DFT results

According to r²SCAN, SnMgLi2 (F-43m) has a D_calc of 3.36 g/cc and a cohesive energy (E_coh) of 2.43 eV per atom.